DFT results

Formula, Case, Method, Mean Z* of In [e], Mean Z* of Hf [e], Mean Z* of Ta [e], Mean Z* of O [e]
"HfO₂:In,Ta (6.25 and 6.25 cat%, respectively) in the monoclinic P21/c phase", "unstressed, disorder represented by a single Hf₂₈In₂Ta₂O₆₄ quasirandom cell", r2SCAN+rVV10, 3.66, 5.15, 6.21, -2.56
monoclinic (P21/c) HfO2 with In on 12.5% of the cation sites and Ta on 12.5% of the cation sites, "stress-free, one quasi-random Hf24In4Ta4O64 cell", r2SCAN+rVV10, 3.62, 5.17, 6.18, -2.55